Calculated properties

Calculations on the (010) surface of CaRh2B2 (Fddd) (9.2 Å film) with DFT-PBEsol yield a workfunction of 4.31 eV.
With r2SCAN+D3(BJ)-ATM, we obtain for P_O (site 1 of 7) in Y₃TaO₇ (#2) (site fraction 1/28) (remark: doubtful: it includes the strain energy of another functional's geometry) a ΔE_sub of 6.73 eV.